First-principles data

According to rev-vdW-DF2, NbZr2S6 [P-3m1] (at 3 GPa) has a density of states within about 0.2 eV of the Fermi level of 0.327 states/eV per atom.

At the r2SCAN level, TiSn₂Ba₃O₉ [P4/mmm] (biaxial ε_∥ = +1.6%, (100) plane) shows a lattice constant c of 12.44 Å, a density of 6.654 g/cm³, a mean distance to the nearest neighbour of 2.201 Å, a shortest distance from Sn to its first shell of neighbours of 2.027 Å, a longest distance from Sn to its first shell of neighbours of 2.130 Å and a strain normal to the (100) plane of -0.996 %.

At the PBE level, NiV₂P₃ [C2/m] shows a calculated gap between filled and empty bands at the mesh's k-points, which can be wider than the band gap (0 if under 0.1 eV) of 0.00 eV.

According to PBEsol, HfSi7C8 [Pm] has a lowest optical phonon at the zone centre (negative if imaginary) of 90.59 cm⁻¹, a mean electronic relative permittivity of 8.610 and a long-wavelength refractive index (mean over directions) of 2.934.